Calculated properties

Calculations on a neutral missing nickel atom (VNi) in rhombohedral NiO (space group R-3m) (simulation box of 28 atoms) with DFT (PBE) yield a net spin moment of the cell of 0.001 μB and a largest spin moment on one atom of 1.359 μB.

With DFT (PBE), we obtain for monoclinic WMo$_2$GeSi$_5$ (space group Cm) a density of states within about 0.4 eV of the Fermi level of 0.156 states/eV per atom and an energy of mixing from W3GeSi5 and Mo3GeSi5 in the Cm structure of -4.919 meV/atom.

With LAK, we obtain for cubic ordered Mg$_{0.5}$Cd$_{0.5}$Cr$_2$Se$_4$ (space group F-43m) a net magnetic moment of 0.86 μB/atom.

Calculations on face-centered cubic Ni(001) surface (film 8.7 angstroms in thickness) with DFT (PBEsol) yield a mean distance to the nearest neighbour of 2.414 Å, a distance between the film's outermost nuclei of 6.827 Å and a shortest distance between two atoms of 2.405 Å.

With DFT (PBE), we obtain for cadmium at the gold position (CdAu) in cubic AuRb (space group Pm-3m) (1-in-16 replacement) (remark: doubtful) a net spin moment of the cell of 0.240 μB and a largest spin moment on one atom of 0.027 μB.

Calculations on MgZnGe2O6 (space group C2/c) with SevenNet-l3i5 (machine-learned potential) yield a transverse speed of sound in a polycrystal of 2.837 km/s and an elastic Debye temperature of 413.0 K.

Calculations on tetragonal AcLa (space group P4/mmm) with r2SCAN meta-GGA yield a volume of 41.4 Å³/atom.

With r2SCAN meta-GGA, we obtain for monoclinic InAlB$_4$N$_3$P$_3$ (space group Cm) a theoretical band gap of 0.00 eV.

With DFT (PBEsol), we obtain for C15 Ni$_2$Zr a density of states within about 0.4 eV of the Fermi level of 1.018 states/eV per atom.

With HSE06 hybrid DFT, we obtain for wurtzite AlP(10-10) surface (film 13.4 angstroms in thickness) an ionization energy of 6.16 eV.

Calculations on orthorhombic SnBa$_2$(010) surface (space group Pnma) (film 8.5 angstroms in thickness) with DFT (PBE) yield a mean distance to the nearest neighbour of 3.421 Å, a distance between the film's outermost nuclei of 6.874 Å and a shortest distance between two atoms of 3.362 Å.

Calculations on hexagonal Ru$_3$Re(0001) surface (space group P6$_3$/mmc) (film 6.5 angstroms in thickness) with DFT (PBE) yield a mean distance to the nearest neighbour of 2.596 Å, a distance between the film's outermost nuclei of 4.167 Å and a shortest distance between two atoms of 2.583 Å.

Calculations on the (11-20) surface of HfMoC (space group P3m1) (6.3 Å film) with PET-OMat-S (machine-learned potential) yield a surface energy of 2.60 J/m2.

Calculations on a neutral missing iron atom (VFe) in orthorhombic FeCsS$_2$ (space group Imm2) (32-atom supercell, elemental reference states) with r2SCAN+rVV10 (remark: doubtful: it includes the strain energy of another functional's geometry) yield a formation energy of 4.34 eV.

With PBE+D3(BJ), we obtain for an ultrathin sheet of trigonal MoSTe (space group P-3m1) (1 monolayer) (remark: doubtful) an ionization energy of 4.43 eV.

Calculations on TiTaSi4 (space group C2/m) with DFT-LDA yield a density of states within about 0.4 eV of the Fermi level of 0.420 states/eV per atom.

With SevenNet-l3i5 (machine-learned potential), we obtain for trigonal Ta$_2$Na$_3$SbO$_9$ (space group P-3m1) an elastic Debye temperature of 583.7 K.

Calculations on a neutral missing barium atom (VBa) in cubic MnTiBa$_2$O$_6$ (space group Fm-3m) (simulation box of 30 atoms) with DFT (PBEsol) (remark: not the ground state) yield a net spin moment of the cell of 7 μB and a largest spin moment on one atom of 2.230 μB.

With DFT (PBE), we obtain for As substituting for Si (next to 1 Ge and 3 Si) in GeSi2 (space group P-3m1) (under -1.2% of biaxial strain in the (0001) plane ({111} on the underlying cubic axes), 1 in 36) a substitution energy of 0.47 eV.

With WC, we obtain for rhombohedral AlGaNP(11-20) surface (space group R3m) (film 7.1 angstroms in thickness) (remark: doubtful: it includes the strain energy of another functional's geometry) a surface energy of 0.66 J/m2.

With DFT (PBEsol), we obtain for orthorhombic Sn$_8$AuPd(100) surface (space group C222) (film 13.2 angstroms in thickness) (remark: doubtful: it includes the strain energy of another functional's geometry) a surface energy of 0.76 J/m2.

Calculations on rhombohedral ordered In$_{0.2}$Ga$_{0.4}$Al$_{0.4}$Sb (space group R3m) with PET-OMAD-S (machine-learned potential) (remark: without LO-TO splitting) yield a highest zone-center phonon frequency of 319 cm-1.

Calculations on an ultrathin sheet of orthorhombic ordered TlCl$_{0.5}$I$_{0.5}$ (space group Amm2) (1 monolayer) with rev-vdW-DF2 (remark: doubtful) yield an ionization energy of 5.07 eV.

Calculations on orthorhombic ordered Si$_{0.5}$Ge$_{0.5}$ (space group Cmc2$_1$) with GFN1-xTB (tight binding) yield a volume of 23.2 Å³/atom.